Task: estimate the DFT-r2SCAN result for Sr2Cu2ZnO2Se2 in I4/mmm.
Answer: highest phonon frequency 587 cm-1, highest longitudinal phonon frequency at gamma 517 cm-1, mean phonon frequency 175 cm-1, Debye temperature of the mean phonon frequency 336 K, widest phonon gap 0 cm-1 and zero point energy 32.6 meV/atom

Task: estimate the r²SCAN+rVV10 result for orthorhombic ammonium aluminum carbonate hydroxide in Pnma.
Answer: highest phonon frequency 3593 cm-1, highest longitudinal phonon frequency at gamma 3593 cm-1, mean phonon frequency 1072 cm-1, Debye temperature of the mean phonon frequency 2056 K, widest phonon gap 1351 cm-1 and zero point energy 199.4 meV/atom

Q: What does r²SCAN+U give for monoclinic F4 O1 V2 in C2/c?
A: The highest phonon frequency is 647 cm-1, the highest longitudinal phonon frequency at gamma is 647 cm-1, the mean phonon frequency is 318 cm-1, the Debye temperature of the mean phonon frequency is 610 K, the widest phonon gap is 0 cm-1 and the zero point energy is 59.1 meV/atom.

Task: estimate the DFT-r2SCAN result for tetragonal As1 Ba2 F2 Sb1 Zn2 in P4mm (remark: may be too low, without LO-TO splitting).
Answer: highest phonon frequency 309 cm-1

Task: estimate the DFT-r2SCAN result for orthorhombic Na2 Pt1 Se2 in Cmc21.
Answer: highest phonon frequency 237 cm-1, highest longitudinal phonon frequency at gamma 234 cm-1, mean phonon frequency 139 cm-1, Debye temperature of the mean phonon frequency 266 K, widest phonon gap 0 cm-1 and zero point energy 25.8 meV/atom

Task: estimate the DFT-r2SCAN result for hexagonal Fe1 Ge1 Hf1 in P-62m.
Answer: highest phonon frequency 298 cm-1, mean phonon frequency 176 cm-1, Debye temperature of the mean phonon frequency 337 K, widest phonon gap 0 cm-1, zero point energy 32.7 meV/atom and isochoric specific heat at 298 K 0.228 J/(g K)

Q: What does DFT-r2SCAN give for Nb3O7F in Cm?
A: The highest phonon frequency is 999 cm-1, the highest longitudinal phonon frequency at gamma is 990 cm-1, the mean phonon frequency is 380 cm-1, the Debye temperature of the mean phonon frequency is 729 K, the widest phonon gap is 0 cm-1 and the zero point energy is 70.7 meV/atom.

Task: estimate the DFT-r2SCAN result for hexagonal Br2 H12 Sr7 in P-6.
Answer: highest phonon frequency 1071 cm-1, mean phonon frequency 510 cm-1, Debye temperature of the mean phonon frequency 978 K, widest phonon gap 364 cm-1, zero point energy 94.9 meV/atom and isochoric specific heat at 298 K 0.406 J/(g K)